Crystal, Symmetry, System, Functional, Remark, Total magnetic moment per atom [μB/atom]
Nd2Ni2Al, Immm, -, PBEsol+SOC, -, 1.4
potassium chromite (KCrO2), P63/mmc, "(11-20) surface, slab thickness = 4.6 Å", r²SCAN+rVV10, not the ground state, 0.8
scheelite gadolinium orthoniobate, -, "(101) surface, slab thickness = 4.7 Å", DFT (PBEsol), -, 1.2
CeIr2Sn2, P4/nmm, "(100) surface, slab thickness = 4.4 Å", HISS, -, 0.2